crystal  space group  theory  result  measured
orthorhombic Al11Sr3  Immm, No. 71  r2SCAN  B_0 56 GPa  -
tetragonal Ga6LaY  P4/mmm, No. 123  r2SCAN  real part of the dielectric function at 633 nm -18; optical dielectric constant (imaginary part, 633 nm) 33  -
Al2CO  P-4m2  r2SCAN  E above hull 100 meV/atom; E_coh 5.82 eV/atom; D_calc 3.07 g cm⁻³  Al2CO (wurtzite, P63mc): density 3.09 g/cm³ (X-ray density)
monoclinic ordered Zr0.5Ti0.5IrBi  Pm, No. 6  HSE06  calculated bandgap 1.1 eV  -
monoclinic Cl7Hg3Rb  C2/m, No. 12  r2SCAN+rVV10 shifted to the HSE06 gap  absorption threshold for vertical transitions at α = 1 μm⁻¹ 3.72 eV; calculated blueshift of the absorption onset from the bandgap 0.25 eV; absorption threshold for vertical transitions at α = 10 μm⁻¹ 4.28 eV; direct absorption coefficient at 589 nm 0.00 per μm; η_max of an ideal 0.5 μm thick solar cell (direct transitions only) 0.5 %  -
tetragonal As2CaFeNi  I-4m2, No. 119  r2SCAN  shear elastic modulus 28.4 GPa; elastic modulus (E) 74.5 GPa; Poisson's ratio (μ) 0.31; D_calc 5.82 g cm⁻³; bulk modulus B 57.3 GPa; universal anisotropy index A^U 1.9  -
tetragonal Ir4ScSn3Sr2  P-4m2, No. 115  r2SCAN  scandium 3d occupation number per atom 1.8; centroid of the occupied Sc 3d PDOS (E_F = 0) -2.42 eV; iridium 5d occupation number per atom 8.3; centroid of the occupied Ir 5d PDOS (E_F = 0) -2.46 eV; tin 5s occupation number per atom 1.5; centroid of the occupied Sn 5s PDOS (E_F = 0) -8.12 eV  -
rhombohedral Al8MgY3  R3m, No. 160  r2SCAN  calculated bandgap 0.0 eV  -
monoclinic FeMoNi  C2/m, No. 12  r2SCAN  d ln μ/d ln V of the magnetic moment μ 1.38; bulk modulus B 216 GPa  -
YbCrO3  Pnma  r2SCAN+U  oxygen 2p occupation number per atom 5.0; band center ε_2p − E_VBM of occupied O states -3.37 eV  -
orthorhombic Au7Rb3  Cmmm, No. 65  r2SCAN  spectral reflectance R(λ) at 450 nm 46 %; spectral reflectance R(λ) at 550 nm 36 %; spectral reflectance R(λ) at 633 nm 33 %; spectral reflectance R(λ) at 650 nm 33 %  -
monoclinic Fe3Na3O16P4  C2/c, No. 15  r2SCAN+U  E above hull 0.0 meV/atom; D_calc 3.08 g cm⁻³  -